| Formula | Symmetry | System | measured | Method | Result |
|---|---|---|---|---|---|
| CsLiTeBr4Cl2 | #5 | at 4 GPa | - | evGW0@r2SCAN | computed minimum direct band gap 4.162 eV |
| Ge2Si7C | #44 | +3% shear strain between [010] and [100] | - | HSE06 | computed minimum direct band gap 0.439 eV |
| rock-salt NaF | Fm-3m | -0.8% biaxial strain in the (001) plane | unstrained NaF (NaCl structure, Fm-3m): band gap = 11.6 eV | HSE06@PBE | computed minimum direct band gap 8.584 eV |
| C20H17ClN2O4 | P1 | at 4.5 GPa | - | r2SCAN+D3(BJ) | computed minimum direct band gap 3.167 eV |
| AuRhSe2 | #194 | +4.5% shear strain between [0001] and [11-20] | - | LC-ωPBE | computed minimum direct band gap 6.124 eV; strain energy 2.075 meV/atom; shearing stress (τ) 0.700 GPa |
| Hg2SiTe4 | I-42m | - | - | DD-r2SCANH | computed minimum direct band gap 1.440 eV |
| SnCl3Br | Pmn21 | - | - | HSE06+D3 | computed minimum direct band gap 4.601 eV; harmonic average of the effective mass of holes over crystal directions 2.567 mₑ |
| CF2OS | #14 | -0.75% biaxial strain in the (010) plane | - | HSE06+D3 | computed minimum direct band gap 4.992 eV |
| C6H8P2O4 | P21/c | - | - | vdW-DF3-opt2 | computed minimum direct band gap 2.735 eV |
| AlGeTaO6 | #102 | - | - | r²SCAN | computed minimum direct band gap 2.582 eV |
| C8H18N2Te4 | #12 | +1.5% biaxial strain in the (100) plane | - | HSE12 | computed minimum direct band gap 2.118 eV; harmonic average of the effective mass of holes over crystal directions 1.014 mₑ |
| HfSnPtS6 | #156 | on the lattice of HfSnPtSe6 | - | evGW0@r2SCAN | computed minimum direct band gap 2.355 eV |